First-principles data

Compound; measured; Method; Remark; Result
CuGaS2(110) on top of BaS(100); -; r2SCAN+rVV10 with HSE06 band edges; -; "valence offset (film less substrate) 0.91 eV; conduction offset (film less substrate) 0.03 eV"
Ag(100) contact to monolayer phosphorene; -; r2SCAN+rVV10 with HSE06 band edges; this method failed a lab check: a barrier's change between two contacts, against spectra; "electron barrier 0.342 eV; hole barrier 1.175 eV"
Mg3Be–amorphous HfSiO4 interface; -; r2SCAN; "a learned potential made the glass; this method failed a lab check: effective work function on HfO₂"; effective work function 3.722 eV
R-3m Sb2Te3(0001) on C2/c Bi2Se3O10(11-1); -; r2SCAN+rVV10; -; "work of separation 0.21 J/m²; shortest distance across 2.94 Å; interface dipole -0.17 eV"
Ti2Ga/3C-SiC(100); -; r2SCAN; -; interface energy 1.22 J/m²
Cmcm ZrGe2(010) on Pnma BaCO3(101); -; r2SCAN+rVV10; -; "shortest distance across 2.28 Å; interface dipole 2.21 eV"
IrSi/Si(100), with Te segregated at the interface; -; r2SCAN with HSE06 band edges; this method failed its lab check; "electron barrier 0.40 eV; hole barrier 0.72 eV"
WC(10-10)/CoAl2O4(100) interface; -; r2SCAN+rVV10; -; "shortest distance across 1.44 Å; interface dipole 0.01 eV"
NbNi3 on ZnO(10-10); -; r2SCAN with HSE06 band edges; this method failed its lab check; "electron barrier -0.11 eV; hole barrier 2.61 eV"
Sb2Se3(100) on top of TiO2(112) [I4_1/amd]; the interface of TiO2 with Sb2Se3: conduction band offset 0.74 eV (Sb2Se3's edge is the higher, film, from valence band offset and separately derived band gaps, HAXPES Kraut method); r2SCAN+rVV10; this method missed its lab check; "valence offset (film less substrate) 2.31 eV; conduction offset (film less substrate) 0.88 eV"
TiNi2Ga/4H-SiC(000-1); -; r2SCAN with HSE06 band edges; this method failed its lab check; "electron barrier 1.37 eV; hole barrier 1.77 eV"
Re(10-10)/FeSn2(110) interface; -; r2SCAN+rVV10; -; "work of separation 3.57 J/m²; shortest distance across 2.60 Å; contact potential 0.35 eV"
Pt3Sn(111) on C(111) (diamond structure); -; r2SCAN+rVV10; this method failed its lab check; "work of separation 1.44 J/m²; work of adhesion (at most twice the metal's surface energy) 1.44 J/m²; contact angle 99 degrees"
PdAs2/α-Ga2O3(0001); -; r2SCAN with HSE06 band edges; this method failed its lab check; "electron barrier 2.85 eV; hole barrier 1.77 eV"
Fe(110) bonded to Ta2O5(100); -; r2SCAN+rVV10; -; spacing 1.67 Å
Ni(100)/cubic TaN(100) interface; -; r2SCAN+rVV10; -; "work of separation 3.37 J/m²; shortest distance across 2.23 Å; contact potential 1.90 eV"